Calculated properties

Formula & Symmetry & Method & Compression modulus [GPa] \\
\hline
In$_{7}$AlP$_{8}$ & Amm2, #38 & GGA-PBEsol & 69 \\
K$_{2}$PbCl$_{4}$ & C2/m, #12 & GGA-PBEsol & 16 \\